Calculated properties

HLE16 run on potassium silver gold chloride K3Ag2AuCl6 in C2/m, No. 12 finished: mean electron effective mass = 0.97 electron masses
HSE06+D3(BJ) run on Th3Te3H3IBr2 in Cm, No. 8 finished: mean electron effective mass = 1.55 electron masses